[r²SCAN] amorphous InGaZnO4 of low density (5.53 g/cm³), Ga atom (neighbours O at 1.80, 1.81 and 1.91 Å; nearest metal Zn at 2.76 Å; 1.65 Å from the defect) with the most spin in its sphere at an O vacancy (charge +1; the missing O was bonded to 1 Ga and 2 Zn; nearest metals Ga at 1.6 Å, Zn at 1.9 Å, Ga at 3.0 Å, Zn at 3.2 Å and Ga at 3.7 Å) (remark: a learned potential made the glass; this form is never the stable one in HSE06): s-channel spin population in the atom's projector augmented-wave sphere = 0.067 electrons, α minus β p-electron population in the atom's PAW sphere = 0.092 electrons, on-site d spin population (PAW sphere) = 0.011 electrons
[r²SCAN] a-In-Ga-O (cation ratio In:Ga = 1:5), Ga atom (neighbours O at 1.85, 1.89 and 1.90 Å; H at 1.66 Å; nearest metal Ga at 2.75 Å; 1.66 Å from the defect) at an O vacancy holding one H (charge 0; as H on metal; the missing O was bonded to 3 Ga; nearest metals Ga at 1.8 Å, Ga at 1.9 Å, Ga at 2.2 Å, Ga at 3.3 Å and In at 3.9 Å) (remark: a learned potential made the glass; the structure isn't a minimum in HSE06; this form is never the stable one in HSE06): s-channel spin population in the atom's projector augmented-wave sphere = 0.012 electrons, α minus β p-electron population in the atom's PAW sphere = 0.017 electrons, on-site d spin population (PAW sphere) = 0.009 electrons
[LAK on r2SCAN geometries] Ga2O3 in the amorphous phase, Ga atom (neighbours O at 1.85, 1.87, 1.89, 1.97 and 2.12 Å; nearest metal Ga at 3.00 Å; 4.21 Å from the defect) at an O vacancy holding one H (charge 0; as H on metal; the missing O was bonded to 2 Ga; nearest metals Ga at 1.2 Å, Ga at 2.2 Å, Ga at 3.2 Å, Ga at 3.5 Å and Ga at 3.5 Å) (remark: a learned potential made the glass; this form is never the stable one in HSE06): s-channel spin population in the atom's projector augmented-wave sphere = 0.001 electrons, α minus β p-electron population in the atom's PAW sphere = 0.001 electrons, on-site d spin population (PAW sphere) = 0.001 electrons